DFT results

Within r2SCAN+rVV10//rev-vdW-DF2, the breakup of surface-bound RhCl(CO)2 into adsorbed RhCl(CO) and CO fragments on the (111) face of rhodium already carrying 5.0 C2H5 per square nanometer (in-plane cell area 1.01 nm²) (remark: the same calculation in rev-vdW-DF2 missed its lab check on clean surfaces' barriers; the saddle has no imaginary mode on a rigid slab; the slab's lower magnetic state isn't used; the top lies below the separated reactants or products) is found to have an energy of the transition state relative to the gas-phase reactant of -2.85 eV and an energy of the transition state less that on the clean surface, both relative to the gas of 0.98 eV. Within RPBE//rev-vdW-DF2, O2* → 2 O* on dmbd-precovered Ru(10-15) (1.2 dmbd nm⁻²) (1.69 nm² cell, dmbd: 2,3-dimethylbutadiene) (remark: any barrier to entering the layer is left out) is found to have an energy of the transition state relative to the gas-phase reactant of -2.25 eV.